First-principles data

Q: What does harmonic transition-state theory on optB88-vdW//rev-vdW-DF2 give for the reaction AlH2(EtCp)* → AlH(EtCp)* + H* on Al-terminated NiAl(100) (remark: the same calculation in rev-vdW-DF2 missed its lab check on barriers; an adsorbate's ring lies on the surface, and has nearly left its metal)?
A: The log10 of the forward rate constant in s⁻¹ (200 °C) is 6.7, the log10 of the forward rate constant in s⁻¹ (300 °C) is 7.9, the log10 of the forward rate constant in s⁻¹ (400 °C) is 8.8 and the log10 of the backward rate constant in s⁻¹ (300 °C, per site at unit coverages) is 6.2.

Q: What does harmonic transition-state theory on RPBE//rev-vdW-DF2 give for H$_{2}$* → 2 H* on CH$_{2}$CHCH$_{2}$-precovered Mo(321) (2.7 CH$_{2}$CHCH$_{2}$/nm²) (1.11 nm² of surface per periodic cell)?
A: The log10 of the forward rate constant in s⁻¹ (200 °C) is 12.8, the log10 of the forward rate constant in s⁻¹ (300 °C) is 12.8, the log10 of the forward rate constant in s⁻¹ (400 °C) is 12.8, the log10 of the backward rate constant in s⁻¹ (300 °C, per site at unit coverages) is 3.6 and the log10 of the reaction probability per collision from the gas (300 °C, if the layer doesn't block it) is -1.6.

Q: What does harmonic transition-state theory on optB88-vdW//rev-vdW-DF2 give for surface decomposition of Hf(CH$_{3}$)* to Hf* + CH$_{3}$* on the mixed Hf/N termination of HfN(100) (remark: the same calculation in rev-vdW-DF2 missed its lab check on barriers)?
A: The log10 of the forward rate constant in s⁻¹ (200 °C) is 1.8, the log10 of the forward rate constant in s⁻¹ (300 °C) is 3.7, the log10 of the forward rate constant in s⁻¹ (400 °C) is 5.1 and the log10 of the backward rate constant in s⁻¹ (300 °C, per site at unit coverages) is 7.9.

Task: estimate the harmonic transition-state theory on RPBE//rev-vdW-DF2 result for the reaction Al(N(CH3)2)3* + RuCl2(CO)3* → Al(N(CH3)2)3Cl* + RuCl(CO)3* on Al/Ru-terminated RuAl(110) (remark: the saddle is only one stage's, and another may be higher; a much lower path may exist; DFT didn't follow the whole path).
Answer: log10 of the forward rate constant in s⁻¹ (200 °C, per site at unit coverages) -18.8, log10 of the forward rate constant in s⁻¹ (300 °C, per site at unit coverages) -13.2, log10 of the forward rate constant in s⁻¹ (400 °C, per site at unit coverages) -9.2 and log10 of the backward rate constant in s⁻¹ (300 °C, per site at unit coverages) -12.3

Task: estimate the harmonic transition-state theory on rev-vdW-DF2 result for the reaction Ir(hfac)(CO)2* + H* → Ir(CO)2* + Hhfac* on Ir(100) (Hhfac: hexafluoroacetylacetone (enol), hfac: hexafluoroacetylacetonate) (remark: this method missed its lab check on barriers; the saddle is only one stage's, and another may be higher; the barrier may be too low, as DFT didn't follow the whole path; DFT didn't follow the whole path).
Answer: log10 of the forward rate constant in s⁻¹ (200 °C, per site at unit coverages) 2.4, log10 of the forward rate constant in s⁻¹ (300 °C, per site at unit coverages) 4.4, log10 of the forward rate constant in s⁻¹ (400 °C, per site at unit coverages) 5.7 and log10 of the backward rate constant in s⁻¹ (300 °C, per site at unit coverages) 0.3

Q: What does harmonic transition-state theory on rev-vdW-DF2 give for the reaction Al(Me-amd)(CH3)2* → Al(Me-amd)(CH3)* + CH3* on Al-terminated Ni2Al3(10-11) (Me-amd: N,N'-dimethylacetamidinate) (remark: this method missed its lab check on barriers)?
A: The log10 of the forward rate constant in s⁻¹ (200 °C) is 7.9, the log10 of the forward rate constant in s⁻¹ (300 °C) is 8.8, the log10 of the forward rate constant in s⁻¹ (400 °C) is 9.4, the log10 of the backward rate constant in s⁻¹ (300 °C, per site at unit coverages) is 1.9 and the log10 of the reaction probability per collision from the gas (300 °C) is 0.0.

Task: estimate the harmonic transition-state theory on RPBE//rev-vdW-DF2 result for the reaction Ru(cod)(CO)3* + O* → Ru(cod)(CO)2* + CO2* on Ru(0001) precovered with 7.5 O per nm² (1.59 nm² cell, cod: 1,5-cyclooctadiene) (remark: a ligand is bound by another atom than usual; the barrier may be too low, as DFT didn't follow the whole path; DFT didn't follow the whole path; may be too fast, as any rise to the separated fragments isn't counted).
Answer: log10 of the forward rate constant in s⁻¹ (200 °C, per site at unit coverages) -7.1, log10 of the forward rate constant in s⁻¹ (300 °C, per site at unit coverages) -3.4 and log10 of the forward rate constant in s⁻¹ (400 °C, per site at unit coverages) -0.9

Q: What does harmonic transition-state theory on optB88-vdW//rev-vdW-DF2 give for CH$_{3}$CH(CH$_{3}$)OH(ads) → CH$_{3}$C(CH$_{3}$)OH(ads) + H(ads) on Rh(111) at a CH$_{2}$CHCH$_{2}$ precoverage of 3.0 nm⁻² (1.01 nm² of surface per periodic cell) (remark: the same calculation in rev-vdW-DF2 missed its lab check on clean surfaces' barriers; may be too fast, as any rise to the separated fragments isn't counted)?
A: The log10 of the forward rate constant in s⁻¹ (200 °C) is 0.4, the log10 of the forward rate constant in s⁻¹ (300 °C) is 2.4, the log10 of the forward rate constant in s⁻¹ (400 °C) is 3.8 and the log10 of the reaction probability per collision from the gas (300 °C, if the layer doesn't block it) is -7.1.

Task: estimate the harmonic transition-state theory on optB88-vdW//rev-vdW-DF2 result for bond scission in SiH$_{3}$CH$_{3}$* yielding SiH$_{2}$CH$_{3}$* + H* on TiSi$_{2}$(111) (Strukturbericht C54, Si-terminated, 8.8 preadsorbed Si* per nm²) (1.36 nm² of surface per periodic cell) (remark: the same calculation in rev-vdW-DF2 missed its lab check on clean surfaces' barriers).
Answer: log10 of the forward rate constant in s⁻¹ (200 °C) 1.6, log10 of the forward rate constant in s⁻¹ (300 °C) 3.3, log10 of the forward rate constant in s⁻¹ (400 °C) 4.6, log10 of the backward rate constant in s⁻¹ (300 °C, per site at unit coverages) -0.3 and log10 of the reaction probability per collision from the gas (300 °C) -8.4

Q: What does harmonic transition-state theory on rev-vdW-DF2 give for the reaction Si2H6* → 2 SiH3* on Si-terminated IrSi(011) (axes b < a < c) precovered with 7.6 Si per nm² (1.57 nm² of surface per periodic cell) (remark: this method missed its lab check on clean surfaces' barriers)?
A: The log10 of the forward rate constant in s⁻¹ (200 °C) is 4.3, the log10 of the forward rate constant in s⁻¹ (300 °C) is 5.6, the log10 of the forward rate constant in s⁻¹ (400 °C) is 6.5, the log10 of the backward rate constant in s⁻¹ (300 °C, per site at unit coverages) is -2.8 and the log10 of the reaction probability per collision from the gas (300 °C) is -6.1.

Task: estimate the harmonic transition-state theory on RPBE//rev-vdW-DF2 result for the elementary reaction ZrI4(ads) + AlCl2(ads) → AlCl2I(ads) + ZrI3(ads) on the Al-terminated (110) surface of ZrAl3 (D0_23).
Answer: log10 of the forward rate constant in s⁻¹ (200 °C, per site at unit coverages) 8.1, log10 of the forward rate constant in s⁻¹ (300 °C, per site at unit coverages) 8.9, log10 of the forward rate constant in s⁻¹ (400 °C, per site at unit coverages) 9.4 and log10 of the backward rate constant in s⁻¹ (300 °C, per site at unit coverages) 9.7

Task: estimate the harmonic transition-state theory on r2SCAN+rVV10//rev-vdW-DF2 result for the reaction HCl* → Cl* + H* on Si-terminated PtSi(011) (axes b < a < c) precovered with 10.1 Si per nm² (1.58 nm² of surface per periodic cell) (remark: the same calculation in rev-vdW-DF2 missed its lab check on clean surfaces' barriers).
Answer: log10 of the forward rate constant in s⁻¹ (200 °C) 11.9, log10 of the forward rate constant in s⁻¹ (300 °C) 12.0, log10 of the forward rate constant in s⁻¹ (400 °C) 12.0, log10 of the backward rate constant in s⁻¹ (300 °C, per site at unit coverages) -1.6 and log10 of the reaction probability per collision from the gas (300 °C) -0.1